a-InGaZnO4 at a low density of 5.24 g/cm³, O atom (neighbours Ga at 1.91 Å (which has 4 O), Zn at 2.08 Å (5 O), In at 2.16 Å (6 O), In at 2.16 Å (5 O)), defect-free, melt-quenched sample 6 / HSE06 ΔSCF on r2SCAN geometries (remark: not checked against measurements; a learned potential made the glass) / ΔEB(O 1s) with respect to the pristine-film O average: 0.08 eV